| formula | case | functional | remark | average effective coordination number (ECN) of neodymium atoms | average nearest-neighbor bond length of Nd [angstrom] | mean Nd Bader charge [e] | nearest-neighbor Nd–Nd distance [angstrom] | closest Nd-to-O-vacancy distance [angstrom] | change in bond vectors far from the dopant atoms (mean) [angstrom] |
|---|---|---|---|---|---|---|---|---|---|
| m-Hf0.5Zr0.5O2 (-111) slab in vacuum (P21/c, 6 cation layers) | alternate hafnium and zirconium planes, bare faces, 2 neodymium in place of hafnium and 1 oxygen vacancy per 44 Å² cell, dopants in the second cation layer | r²SCAN+rVV10 | not checked against measurements; includes a move of the O vacancy to the surface | 7.25 | 2.369 | 2.16 | 3.66 | 4.60 | 0.06 |